First-principles data

At the MACE-MPA-0 (machine-learned potential) level, Al2 As1 In2 N1 P2 in Pm, monoclinic shows a polycrystalline longitudinal sound velocity of 5.297 km/s, a transverse elastic wave velocity in the polycrystal of 2.710 km/s and a Debye temperature from elastic constants of 327.8 K.
At the GGA-PBEsol level, Ga1 In3 S1 Se2 Te1 in Pm, monoclinic (remark: doubtful: it relaxed to a cell whose proportions differ from the given one's by over 8%) shows a polycrystalline longitudinal sound velocity of 3.218 km/s, a transverse elastic wave velocity in the polycrystal of 1.865 km/s and a Debye temperature from elastic constants of 209.7 K.
According to rVV10, Be6 O1 S5 in P31m, trigonal has a polycrystalline longitudinal sound velocity of 9.113 km/s, a transverse elastic wave velocity in the polycrystal of 5.489 km/s and a Debye temperature from elastic constants of 766.2 K.
According to GGA-PBEsol, Sr2IrRhN2 in Pmmm has a polycrystalline longitudinal sound velocity of 4.969 km/s, a transverse elastic wave velocity in the polycrystal of 2.703 km/s and a Debye temperature from elastic constants of 342.4 K.
According to GGA-PBEsol, Hf2 N4 V1 Zr1 in Pmmm, orthorhombic has a polycrystalline longitudinal sound velocity of 6.763 km/s, a transverse elastic wave velocity in the polycrystal of 3.898 km/s and a Debye temperature from elastic constants of 581.1 K.
At the EAM (force field) level, L12 TiNi₃ in Pm3̄m, cubic shows a polycrystalline longitudinal sound velocity of 5.386 km/s, a transverse elastic wave velocity in the polycrystal of 2.807 km/s and a Debye temperature from elastic constants of 406.2 K.
According to HSE06, Cd2 Mg2 S3 Se3 Zn2 in P1, triclinic has a polycrystalline longitudinal sound velocity of 4.558 km/s, a transverse elastic wave velocity in the polycrystal of 2.274 km/s and a Debye temperature from elastic constants of 262.2 K.
According to GGA-PBEsol, Cd1 Mg1 S3 Se1 Zn2 in Cm, monoclinic has a polycrystalline longitudinal sound velocity of 4.790 km/s, a transverse elastic wave velocity in the polycrystal of 2.360 km/s and a Debye temperature from elastic constants of 281.3 K.
At the PET-MAD-S 1.6 (machine-learned potential) level, Cu1 Lu1 Pd1 Sn1 in F4̄3m, cubic shows a polycrystalline longitudinal sound velocity of 3.779 km/s, a transverse elastic wave velocity in the polycrystal of 1.820 km/s and a Debye temperature from elastic constants of 233.0 K.
At the r²SCAN level, Fe1 In2 in Fmmm, orthorhombic (remark: not the ground state) shows a polycrystalline longitudinal sound velocity of 3.436 km/s, a transverse elastic wave velocity in the polycrystal of 1.779 km/s and a Debye temperature from elastic constants of 219.2 K.
According to GGA-PBEsol, Co2 Ni1 Pt1 in I4/mmm, tetragonal has a polycrystalline longitudinal sound velocity of 5.481 km/s, a transverse elastic wave velocity in the polycrystal of 2.950 km/s and a Debye temperature from elastic constants of 431.8 K.
According to GGA-PBEsol, Ba1 Ca1 S1 Se3 Sr2 in Pm, monoclinic has a polycrystalline longitudinal sound velocity of 4.397 km/s, a transverse elastic wave velocity in the polycrystal of 2.555 km/s and a Debye temperature from elastic constants of 273.8 K.
According to optPBE-vdW, NbMnFeSn in F-43m has a polycrystalline longitudinal sound velocity of 5.975 km/s, a transverse elastic wave velocity in the polycrystal of 3.283 km/s and a Debye temperature from elastic constants of 445.8 K.
According to GGA-PBEsol, ScTiAl6 in Fm-3m has a polycrystalline longitudinal sound velocity of 7.790 km/s, a transverse elastic wave velocity in the polycrystal of 4.729 km/s and a Debye temperature from elastic constants of 615.8 K.
According to PET-OMat-S (machine-learned potential), VIrGe in F-43m has a polycrystalline longitudinal sound velocity of 5.028 km/s, a transverse elastic wave velocity in the polycrystal of 2.289 km/s and a Debye temperature from elastic constants of 300.9 K.
At the GGA-PBEsol level, yttrium niobate in I4₁/amd, tetragonal shows a polycrystalline longitudinal sound velocity of 6.370 km/s, a transverse elastic wave velocity in the polycrystal of 2.999 km/s and a Debye temperature from elastic constants of 413.4 K.